Calculated properties

formula  system  method  remark  result
V_Ga near the HfO₂/GaN(0001) interface  in GaN, 6.1 Å from interface 1 (GaN (0001), Ga face, against HfO₂), 4 N neighbours  TASK  one site in one model; not converged with the cell's size; an unsure charge correction; the same calculation in HSE06 missed its lab check  Hubbard U of the defect level, U_eff, with q = -1 as the middle charge state 0.28 eV; Hubbard U of the defect level, U_eff, with q = -2 as the middle charge state -0.04 eV
N substituting for O near the a-Al₂O₃/a-InGa₃Zn₂O₈ interface  interface 1, depth 6.3 Å into a-InGa₃Zn₂O₈, CN(Ga) = 1, CN(In) = 2, CN(Zn) = 1  TASK  one site in one model; includes a wider rearrangement of the stack; a lower state of another sort isn't counted; not converged with the cell's size; an unsure charge correction; its depth differs with its charge; the same calculation in HSE06 missed its lab check  Hubbard U of the defect level, U_eff, with q = +3 as the middle charge state 0.18 eV